DFT results

When O-site C in m-O2Zr (4e Wyckoff site with mixed coordination by zirconium (3) and oxygen (1), ⟨d⟩ = 2.21 Å over all neighbours) is calculated with DD-RSH-CAM (remark: this charge state isn't settled), the shortest C–Zr bond length, q = -1 is 2.10 angstrom, the displacement of C from the lattice site in charge state -1 is 0.24 angstrom, the shortest C–Zr bond length, q = -2 is 2.01 angstrom and the displacement of C from the lattice site in charge state -2 is 0.19 angstrom.